Computed values

Crystal, Space group, System, Method, Wad on Zn(0001) (PBEsol) [J/m2]
AuNiTi, I4mm, partner: Zn(0001), PBEsol, 2.39